[TASK on r²SCAN+rVV10 geometries] (001)-oriented polar orthorhombic HfO2 (space group Pca2_1) between short-circuited (110)-oriented tungsten electrodes, 8 cation planes thick, bcc W strained to fit the film, abrupt single-domain model, polarization counted from cubic fluorite, with 1/2 H added for each outermost cation at its top interface (remark: not checked against measurements): difference between the polarities in the two interfaces' mean electron barrier (polarized up minus down) = -0.17 eV